Within PBE+U, monoclinic InV₄AlO₈ [C2/m] is found to have a formation energy from the elements of -2.49 eV per atom.